Formula  Case  Method  Remark  log10 of the net turnover frequency in s⁻¹ at 150 °C, neglecting competing reactions  log10 of the net turnover frequency in s⁻¹ at 250 °C, neglecting competing reactions  log10 of the net turnover frequency in s⁻¹ at 350 °C, neglecting competing reactions  log10 of the net turnover frequency in s⁻¹ at 450 °C, neglecting competing reactions
amorphous SiO$_2$ film surface with an areal OH density of 4.1/nm²  reaction CF3C2H4SH → C3H4F3S* + H* (by S-H scission, opening one of the surface's Si-O bonds), 1.45 nm² cell, gas at 10 Pa  transition-state theory on HSE06-D3(BJ)//r²SCAN+rVV10  r2SCAN+rVV10 missed its lab check on sticking probabilities; a lower path may exist; one patch of a glass that a learned potential made; the product can fall back, so it assumes a further step that takes 1 s; the slab has a lower form; with estimated vibrations  -10.5  -9.8  -10.5  -11.0